First-principles data

InCuRhZr in F$\bar{4}$3m, (110) slab, t$_{film}$ = 6.8 Å
functional: hybrid DFT (HSE06)
remark: doubtful: it includes the strain energy of another functional's geometry
surface energy: 1.5 J/m²

SnGe$_{8}$C in R3m, (11$\bar{2}$0) slab, t$_{film}$ = 3.9 Å
functional: DFT (r2SCAN)
surface energy: 0.6 J/m²